near-interface V_O–H complex for SiO<sub>2</sub> on strain-relaxed Si<sub>0.25</sub>Ge<sub>0.75</sub>(001), 0.0 Å into the amorphous SiO2 from interface 1
functional: r2SCAN
remark: one site in one model; one charge is only metastable; the same calculation in HSE06 missed its lab check
thermodynamic charge transition level ε(0/-1) referenced to the Si<sub>0.25</sub>Ge<sub>0.75</sub> valence band maximum: -0.13 eV